| Compound | Case | Functional | Remark | Result |
|---|---|---|---|---|
| SiO2(101) (α-cristobalite) with a trimethylsilyl (TMS) coverage of 2.4 nm⁻², bound through O, and an OH coverage of 2.4 nm⁻² | etch step (*O)Si(CH3)3 + H2O(g) → *OH + Si(CH3)3(OH)(g) (H2O breaking the last Si-O back bond), periodic surface cell, 1.63 nm² in area | rev-vdW-DF2//r²SCAN+rVV10 | r2SCAN+rVV10 missed its lab check on barriers; a higher saddle may lie on the way | energy barrier from the adsorbed state 1.71 eV; energy of the transition state relative to the isolated reactants 0.94 eV; barrier for the reverse step, starting from the adsorbed products 1.77 eV |
| F/Si(100)-(2×1) with F-Si-Si-F dimers | etch step (*Si)2(*SiF)SiF + HF(g) → (*Si)(*SiF)SiF2 + *SiH (HF breaking the Si-Si back bond; biaxially strained by +2%), simulation box with 1.23 nm² in-plane area | r²SCAN+rVV10 | this method missed its lab check on barriers | activation energy E_a with respect to the adsorbed reactant state 1.50 eV; E(TS) − E(separated reactants) 1.08 eV; backward activation energy E_a,b 1.99 eV |